Computed values

Q: What does perturbation theory (r2SCAN) give for CuGaSeS in I2$_{1}$2$_{1}$2$_{1}$?
A: The electronic relative permittivity ε$_{el}$ provided to AMSET is 8.3.

Task: estimate the r2SCAN result for MgPt$_{5}$As in P4/mmm.
Answer: crystal density 16.08 g/cm³, formation energy with respect to competing phases -26 meV/atom, cohesive energy E$_{c}$ 5.23 eV/atom and total density of states (TDOS) at E$_{F}$ 0.38 per eV per atom

Task: estimate the Eliashberg theory (on r2SCAN's linear response, with PBEsol's spin-orbit correction) result for TiSnSi in C2/c.
Answer: λ⟨ω²⟩ (r2SCAN, with any SOC correction) 179 meV² and Allen-Dynes logarithmic average frequency ω$_{ln}$ (r2SCAN, any SOC correction included) 14.7 meV

Q: What does r2SCAN+rVV10 give for RbPt$_{2}$Te$_{3}$ in R-3m?
A: The V/N is 31 Å3/atom.